First-principles data

Crystal  Case  Method  Remark  Ti 2p3/2 BE shift from the substrate signal [eV]
pristine (110) facet of rutile-type TiO2  surface Ti atom (bonded to 5 O, and to N of the adsorbate; 1.0 Å below the adsorbate-free surface's top heavy atom) beside the adsorbed product of the step NH3 → NH2* + H* (NH3 dissociates at a bond to H), adsorbed at a surface density of 0.87 × 10¹⁴ per cm²  PBEsol ΔSCF on r2SCAN+rVV10 geometries  the product may have lower forms; less sure, as electrons probably drifted into a level that the hole pulls down; less sure for a transition metal in a compound  0.10
bare, unpassivated (100) TiN  surface Ti atom (bonded to 5 N, and to F of the adsorbate; 0.1 Å above the adsorbate-free surface's top heavy atom) beside reacted CF (split into C (on N and Ti) and F (on Ti)), adsorbed at a surface density of 0.86 × 10¹⁴ per cm²  PBEsol ΔSCF on r2SCAN+rVV10 geometries  its lab check passed, but had no case like this; other products may be lower  0.77